First-principles data

At the DD-RSH-CAM level, tungsten substituting for antimony in orthorhombic Sb2Se3 (Wyckoff 4c, CN = 5 (Se), d_avg = 2.84 Å) (remark: spin-orbit coupling matters here, and is left out; less sure for a partly filled d or f shell; a charge may not be stable) shows a charge-state transition level (-1/-2) referenced to the VBM of 1.20 eV and a charge-state transition level (-1/-2) under the CBM of 0.17 eV.
At the PBEsol level, the band of the bend of OH bonded to Hf (one mode per cell) at the reacting site before the step O-H* + MoO2Cl2 → O-MoO2Cl* + HCl on amorphous HfO2 with 6.7 OH/nm² (computational cell 1.2 nm² in area) (remark: such values missed their lab check in r2SCAN+rVV10; one small patch, and a learned potential made the glass) shows a harmonic vibrational frequency of 833 cm⁻¹.
According to HISS, Co on Al's site in α-Al2O3 (R-3c) (net spin 2 μB at charge 0 and 3 μB at charge -1, in a metastable form at charge 0) (remark: a lower electronic state was found; from an extrapolated curve; such barriers missed their lab check, and real ones can be far lower) has a classical barrier for hole capture at charge state -1 (configuration-coordinate diagram) of 0.45 eV.
At the dielectric-dependent r2SCAN hybrid on r2SCAN geometries level, Mg on Al's site at the Sb core of the 30° Shockley partial in cubic AlSb (F-43m) (Burgers vector 1/6⟨112⟩, line along ⟨110⟩, glide plane (111), core structure: glide set, with its core atoms paired along the line, one defect per 17.5 Å of line) (remark: the same calculation in r2SCAN missed its lab check in Si; includes the potential of a charged line, which depends on the cell) shows a defect–dislocation binding energy for q = -1, positive for attraction of 0.48 eV.
At the harmonic transition-state theory on RPBE//rev-vdW-DF2 level, the reaction Rh(MeCp)(chd)* → Rh(cyclo[C(CH2)CHCHCHCH])(chd)* + H* on Rh(211) precovered with 7.9 NH per nm² (1.78 nm² cell, chd: 1,3-cyclohexadiene) (remark: may be too fast, as any rise to the separated fragments isn't counted; the reactant is unbound in this method, so this means little) shows a log10(k1/s⁻¹), forward step, T = 200 °C of -8.3, a log10(k1/s⁻¹), forward step, T = 300 °C of -4.9 and a log10(k1/s⁻¹), forward step, T = 400 °C of -2.4.
According to RPBE on r2SCAN geometries, vacancy-mediated tungsten diffusion in cubic RuSi (Pm-3m) (Si-site substitutional–vacancy pair, vacancy also on the Si site) (remark: the same calculation in r2SCAN missed its lab check; may not be converged with the cell's size; an upper bound) has an activation energy of diffusion at a fixed vacancy concentration of 2.98 eV.
According to PBEsol ΔSCF on r2SCAN+rVV10 geometries, a surface N atom (bonded to 2 H and Si, and to Hf of the adsorbate; level with the adsorbate-free surface's top heavy atom; one of 2 alike) beside intact adsorbed HfCl4 on a-Si2N2O carrying 1.7 NH2, 3.4 OH and 3.4 NH groups per square nanometre (surface coverage 0.85 nm⁻²) (remark: its lab check passed, but had no case like this; one small patch, and a learned potential made the glass; the surface is metastable, as it has a lower form) has a N 1s core-level binding energy (CLBE, from the surface's pre-adsorption vacuum level, aligned to one measured peak) of 404.34 eV and a N 1s BE shift from the substrate signal of 2.05 eV.
According to r2SCAN+rVV10//rev-vdW-DF2, the splitting of surface-bound SiI2N(CH3)2 into surface-bound SiIN(CH3)2 and one iodine adatom on the silicon/titanium-terminated (131) face of C54 TiSi2 (a-axis shortest, c-axis longest) (remark: the same calculation in rev-vdW-DF2 missed its lab check; an adsorbate has partly split; no saddle was found on the path) has a top of the proposed energy profile, referenced to the adsorbed reactant of 0.00 eV.
According to rev-vdW-DF2, the band of the antisymmetric Si-N stretch of N bonded to three Si (mixed with the skeletal bend at Si bonded to four N and Si; one mode per cell) at the reacting site after the step N-H* + SiMe3(NMe2) → N-SiMe3* + HNMe2 on amorphous Si3N4 with 4.3 NH2/nm² and 4.3 NH/nm² (computational cell 1.2 nm² in area) (remark: not checked against measurements; one small patch, and a learned potential made the glass; the product may have lower forms) has a surface-normal component of the infrared intensity per cell of 210 km/mol.
At the DD-PBE0 on HSE06 geometries level, an indium vacancy defect adjacent to nitrogen substituting for oxygen in cubic In2O3 (charge 0, spin 1, on the In site with 6 O at a mean 2.19 Å, about C1 symmetry, nucleus: In with 5 O at 2.09 to 2.18 Å, 3.47 Å from the atom with the most spin) (remark: the isotropic part lacks core polarization) shows a ¹¹⁵In isotropic hyperfine constant of 10.0 MHz and a b(¹¹⁵In) (A∥ = a + 2b) of 2.97 MHz.
According to DD-PBE0 on HSE06 geometries, titanium substituting for magnesium adjacent to scandium substituting for magnesium in periclase (MgO) (charge +1, spin 1, about C2v symmetry, nucleus: Ti with 6 O at 2.13 to 2.16 Å, part of the defect and with the most spin) (remark: not checked against measurements) has a ⁴⁷Ti quadrupolar coupling constant of -34.4 MHz.
According to RPBE, Si dangling bond with two Si and one O back bonds near the Si(001)/HfSiO4 interface (0.7 Å into the Si from interface 1, the upper (001) face of Si against HfSiO4, total charge 0, reaction: Si-H → bare Si + H in a nearby bond) (remark: one path at one site in one model; the same calculation in HSE06 missed its lab check) has an activation energy of the forward reaction of 2.66 eV, a reverse barrier of 0.78 eV and an energy change of the reaction (products minus reactants) of 1.88 eV.